{"formula": "TaAl3", "sg": "I4/mmm", "case": "D022 structure, under a constant hydrostatic pressure of 4 GPa, in tension along [001], other stresses relaxed, stress and strain counted from the hydrostatic state", "xc": "r²SCAN", "ΔH at tensile strain ε = 1% [meV per atom]": 1.4, "ΔH at tensile strain ε = 2.5% [meV per atom]": 8.7, "ΔH at tensile strain ε = 5% [meV per atom]": 33.8, "ΔH at tensile strain ε = 7.5% [meV per atom]": 73.1, "ΔH at tensile strain ε = 10% [meV per atom]": 124.9, "ΔH at tensile strain ε = 12.5% [meV per atom]": 187.1}
{"formula": "Ru", "sg": "Fm-3m", "case": "under a constant hydrostatic pressure of 4 GPa, in tension along [100], other stresses relaxed, stress and strain counted from the hydrostatic state", "xc": "r²SCAN", "ΔH at tensile strain ε = 1% [meV per atom]": 1.4, "ΔH at tensile strain ε = 2.5% [meV per atom]": 8.7, "ΔH at tensile strain ε = 5% [meV per atom]": 34.5}